Simulation summary

Within r2SCAN+rVV10 with HSE06 band edges, O on Te's site in Rb5LiO2Te [P4/mmm] is found to have a full width at half maximum of the emission band at 300 K for electron capture at charge +1 of 0.38 eV. Within r2SCAN with HSE06 band edges, Cd incorporated on the Na sublattice in cubic PtNa2H6 [Fm-3m, No. 225] (remark: further charges may be stable) is found to have an emission FWHM at 300 K for hole capture in charge state 0 of 0.58 eV. A vacancy on the Cd sublattice in tetragonal ordered Mg0.5Cd0.25Zn0.25S [I-42m, No. 121] was studied in r2SCAN with HSE06 band edges, where its full width at half maximum of the emission band at 300 K for electron capture at charge -1 equals 0.42 eV. Within r2SCAN+rVV10 with HSE06 band edges, F incorporated on the S sublattice in hexagonal ordered W0.5Mo0.5S2 [P-6m2, No. 187] (site 2g at 0 0 0.38) is found to have a full width at half maximum of the emission band at 300 K for electron capture at charge +1 of 0.30 eV. Within r2SCAN with HSE06 band edges, a vacancy on the F sublattice in triclinic TaZnO3F [P-1, No. 2] (remark: further charges may be stable) is found to have an emission FWHM at 300 K for hole capture in charge state -1 of 0.71 eV. Within r2SCAN with HSE06 band edges, Sn incorporated on the Bi sublattice in BGO (bismuth germanate) is found to have a full width at half maximum of the emission band at 300 K for electron capture at charge 0 of 0.64 eV. Within r2SCAN with HSE06 band edges, Cl incorporated on the O sublattice in α-zinc metaphosphate (site 8f at 0.15 0.26 0.19) is found to have an emission FWHM at 300 K for hole capture in charge state -1 of 0.82 eV. Cl incorporated on the O sublattice in monoclinic Ti4Ag2O9 [C2/m, No. 12] (site 4i at 0.48 0 0.14) was studied in r2SCAN with HSE06 band edges, where its emission FWHM at 300 K for hole capture in charge state 0 equals 0.52 eV. Within r2SCAN with HSE06 band edges, interstitial O in GeSi3O8 [P3221] is found to have an emission FWHM at 300 K for hole capture in charge state -1 of 0.90 eV. A vacancy on the F sublattice in tetragonal ScBa2O3F [I4mm, No. 107] was studied in r2SCAN with HSE06 band edges, where its emission FWHM at 300 K for hole capture in charge state 0 equals 0.52 eV. Ba incorporated on the Sn sublattice in rutile tin dioxide was studied in DD-RSH-CAM (remark: further charges may be stable), where its full width at half maximum of the emission band at 300 K for electron capture at charge 0 equals 0.70 eV. Ge on Zn's site in ZnGeAsP [Cc] was studied in r2SCAN with HSE06 band edges (remark: further charges may be stable), where its emission FWHM at 300 K for hole capture in charge state +1 equals 0.22 eV.